ordered InSe0.5S0.5 (No. 160)
functional: rev-vdW-DF2
remark: without LO-TO splitting
highest optical phonon frequency at Γ: 258 1/cm

B4AlSb3As2 (No. 44), +2.25% [001] uniaxial strain, lateral dimensions fixed
functional: PBEsol
remark: without LO-TO splitting
highest optical phonon frequency at Γ: 607 1/cm

La2FeZnO6 (No. 148), at 15 gigapascals
functional: r²SCAN
remark: doubtful
lowest ω_opt(Γ) (< 0 if imaginary): 38.85 1/cm

MgScInGa (No. 47)
functional: PET-OMat-S (machine-learned potential)
ΔE_f: -0.38 eV atom⁻¹

Zr2WTi3 (R-3m)
functional: PET-OMat-S (machine-learned potential)
c44: 18.24 GPa
Poisson's ratio ν_H in the Hill approximation: 0.397
speed of sound (longitudinal, polycrystalline): 4.401 km s⁻¹
shear sound speed (polycrystalline): 1.822 km s⁻¹
Θ_D (elastic): 230.4 K

ordered ZnSe0.75Te0.25 (No. 25), +3.6% shear deformation between [100] and [001]
functional: r²SCAN+rVV10
E_strain: 1.469 meV/atom
τ_shear: 0.550 GPa

seleninyl fluoride (No. 11)
functional: PBEsol+D3
remark: doubtful: it relaxed to a cell whose proportions differ from the given one's by over 8%; without LO-TO splitting
highest optical phonon frequency at Γ: 931 1/cm

La2CF2 (No. 164)
functional: PBEsol
remark: doubtful
static k value: 96.2

K4Na2AsBi (No. 187)
functional: r²SCAN+rVV10
atomic volume: 35.2 Å^3/atom

La2AgAl7 (P-4m2)
functional: PET-MAD-S 1.6 (machine-learned potential)
K_0: 80 GPa

LaAuO2 (R-3m), at 12 GPa
functional: vdW-DF-C09
calculated direct gap E_g,dir: 2.514 eV

BaIn2AgZn (No. 107)
functional: r²SCAN+D3(BJ)+SOC
N(E) within ~0.2 eV of E_F: 0.487 states/eV per atom